Calculated properties

CdCu2O3 (Pmmn); PBEsol; volume: 11.8 Å³/atom
Au2InNi (I4/mmm); r²SCAN; volume: 16.5 Å³/atom
InHgBi2As2 (Pm); HSE06; volume: 27.5 Å³/atom
In2N4SnZn (I-4); MS0; volume: 14.7 Å³/atom
Nb2Ru3Ti (P4/mmm); BEEF-vdW; volume: 15.6 Å³/atom
AsIn4PSb2 (Pmm2), under an applied pressure of 6 GPa; PET-OMat-S (machine-learned potential); volume: 28.8 Å³/atom
AsCuPd2 (Fm-3m); LDA; volume: 13.7 Å³/atom
Cu2ZnBr4 (P-42m); PBEsol+D3(BJ)-ATM; volume: 23.2 Å³/atom
CoIr3Sb4Te4 (R3); LDA+U; volume: 21.1 Å³/atom
Cd4Hg2STe5 (P3m1); HSE06; volume: 33.7 Å³/atom
SSnTe (F-43m); HSE12; volume: 28.9 Å³/atom
AgInO4Zn2 (I-42m), uniaxially strained by -1% along [110]; PBEsol; volume: 13.6 Å³/atom